## Al4IrCu (#59), superlattice, 2/2 stacking
r2SCAN results
density: 6.162 g/cm³
mean distance to the nearest neighbour: 2.506 Å
lattice constant a: 4.083 Å
lattice constant b: 5.823 Å
lattice constant c: 8.244 Å
mean distance from Ir to its 8 nearest neighbours: 2.518 Å

## NiFeTa3 (#65), superlattice, 1/1 stacking
PET-OMat-S (machine-learned potential) results
formation energy: -0.07 eV per atom

## VRu2Zn (P4/mmm)
LDA results
remark: doubtful: it includes the strain energy of another functional's geometry
formation energy: -0.19 eV per atom

## ordered CuAl0.5Ga0.5O2 (#164), superlattice, 1/1 stacking
r2SCAN results
volume: 10.4 Å³ per atom

## CuNaClI (#156)
HSE06 results
formation energy: -1.13 eV per atom

## ordered CdTe0.5S0.5Se2 (#12), superlattice, 2/2 stacking
HSE06 results
remark: doubtful: it includes the strain energy of another functional's geometry
formation energy: -0.11 eV per atom

## Cu3Rh (#139)
PBEsol results
formation energy: 0.06 eV per atom

## AuSF (#12)
HISS+SOC results
density of states within about 0.4 eV of the Fermi level: 0.403 states/eV per atom

## Ti4Mn3Rh (P4/mmm)
r2SCAN results
density of states within about 0.4 eV of the Fermi level: 0.858 states/eV per atom

## Ga7MgCaSr (#25), superlattice, 1/1 stacking
r2SCAN results
formation energy: -0.45 eV per atom

## ordered KAu2As0.5P0.5 (#82), superlattice, 1/1 stacking
PBEsol results
mean electron effective mass: 0.29 electron masses

## ZrNi2Ge2 (I4/mmm)
SevenNet-l3i5 (machine-learned potential) results
volume: 15.1 Å³ per atom

## ordered ZrIn0.5Al0.5 (#65)
PBEsol results
volume: 20.1 Å³ per atom

## NiRuVHf (#99)
PET-OMat-S (machine-learned potential) results
formation energy: -0.32 eV per atom

## Cr2HfZrTa2C6 (Pmm2), 1 + 1 superlattice
r2SCAN results
net magnetic moment: 0.40 μB per atom

## ordered KAl0.5In0.5Sb (#11), superlattice, 4/4 stacking
HSE06 results
density: 3.672 g/cm³
mean distance to the nearest neighbour: 3.008 Å
lattice constant a: 8.133 Å
lattice constant b: 4.597 Å
lattice constant c: 22.75 Å
β of the conventional cell: 99.59 °